[r²SCAN] Cr2TiTe4(20-1) (C2/m, #12): surface energy = 0.28 J/m2